With G0W0 from r²SCAN, we obtain for TlNbO4 (space group P2/c) (start: r²SCAN) a smallest direct quasiparticle gap from G0W0 on top of r2SCAN of 3.69 eV and a minimum direct gap minus fundamental gap from G0W0 on top of r2SCAN of 0.15 eV.